{"compound": "HgCu₅ intermetallic", "space_group": "Amm2, No. 38", "method": "LDA", "remark": "doubtful: it relaxed to a cell whose proportions differ from the given one's by over 8%", "volume [A^3/atom]": 12.3}
{"compound": "Mo₅Ge₃ (molybdenum germanide)", "space_group": "I4/mcm, No. 140", "system": "uniaxially strained by +1.5% along [001]", "method": "HISS", "calculated band gap [eV]": 0.00, "observed": "unstrained Mo5Ge3 (I4/mcm): band gap 0 eV (metallic, no gap)"}
{"compound": "KHF₂", "space_group": "R-3m, No. 166", "method": "HSE", "calculated minimum direct energy gap [eV]": 8.668}
{"compound": "InGa₇Te₃Se₅", "space_group": "P3m1, No. 156", "method": "r2SCAN+D3(BJ)", "average electron effective mass [mₑ]": 0.13}
{"compound": "Ca₂CdO₃ (calcium cadmium oxide)", "space_group": "P-3m1, No. 164", "method": "HSE", "calculated band gap [eV]": 3.87}
{"compound": "WPd2NiGe2", "space_group": "P-4m2", "system": "at 12 GPa", "method": "r²SCAN", "(V − V_0)/V_0 [%]": -5.687}
{"compound": "Ti2Ni4CdGa", "space_group": "P4/mmm", "method": "AM05", "volume [A^3/atom]": 13.0}
{"compound": "Ta3V3In2", "space_group": "I4mm", "method": "HSE", "near-Fermi-level density of states (DOS, window half-width ≈ 0.2 eV) [states/eV per atom]": 0.516}
{"compound": "MoPt₂Al₄ intermetallic", "space_group": "R-3m, No. 166", "method": "MACE-MPA-0 (machine-learned potential)", "volume [A^3/atom]": 15.6}
{"compound": "LaYAl₂ intermetallic", "space_group": "Amm2, No. 38", "method": "PET-OMat-S (machine-learned potential)", "VRH shear modulus G [GPa]": 28.50, "VRH Young's modulus [GPa]": 71.72, "E − E(P4/mmm) [meV per atom]": 21.84, "Poisson's ratio (Voigt–Reuss–Hill average)": 0.258, "polycrystalline longitudinal elastic wave velocity v_l [km s⁻¹]": 4.468, "transverse sound velocity v_t of the polycrystalline aggregate [km s⁻¹]": 2.551}
{"compound": "C₃₂H₂₆N₂O₄", "space_group": "P-1, No. 2", "method": "rVV10", "heat of formation [eV/atom]": -0.25}
{"compound": "In₂Ga₃N₂Sb₃", "space_group": "R3m, No. 160", "method": "PET-MAD-S 1.6 (machine-learned potential)", "heat of formation [eV/atom]": 0.14}
{"compound": "GeCl₃F₃Si", "space_group": "C2/m, No. 12", "system": "under 1 GPa", "method": "PET-MAD-S 1.6+D3(BJ) (machine-learned potential)", "volume [A^3/atom]": 21.3}
{"compound": "cubic Mg₂Ge", "system": "uniaxially strained by +1% along [001]", "method": "r²SCAN", "median optical excitation energy [eV]": 3.222, "E_strained − E_unstrained [meV per atom]": 0.735, "uniaxial stress (tension positive) [GPa]": 1.168}
{"compound": "Ta8Hg", "space_group": "I4/mmm", "system": "+1.6% uniaxial strain along [110]", "method": "PET-MAD-S 1.6 (machine-learned potential)", "volume [A^3/atom]": 18.3}
{"compound": "Ca₂HfTiO₆ (calcium hafnium titanium oxide)", "space_group": "P4/mbm, No. 127", "method": "HSE", "volume [A^3/atom]": 12.0}